DFT results

## InAg3 (I4/mmm), (100) surface plane, 4.2 Å film
PBE results
remark: doubtful: the k-mesh, or the interpolation on it, may be too coarse
density of states N(E) averaged over approximately E_F ± 0.2 eV: 0.307 states/eV per atom

## AlNO4 (I-4)
PBE results
atomic volume: 11.3 Å³ per atom

## Ti6CN5 (P-1), neutral vacancy on the Ti sublattice (next to 2 C and 4 N), 24-atom cell, from the pure elements
r2SCAN results
formation energy: 4.63 eV

## MgFe2O4 (I4_1/amd), neutral Mg-on-Fe antisite, 28-atom cell
PBEsol results
mean outward displacement of first-shell atoms from the defect site: 0.055 Å
largest displacement of a host atom: 0.131 Å

## Cd4HgS5 (R3m)
PBE results
atomic volume: 26.3 Å³ per atom

## CdHgS2 (Pmn2_1), (100) surface plane, 4.2 Å film
PET-MAD-S 1.6 (machine-learned potential) results
surface energy per unit area: 0.28 J m-2

## Mn2SnMoO7 (Cm), neutral O vacancy (site 1 of 5), 33-atom cell, from the pure elements
LDA results
formation energy: 3.02 eV

## Ca2Si2As3Br3 (Cm)
PBEsol results
average As nearest-neighbor distance: 2.362 Å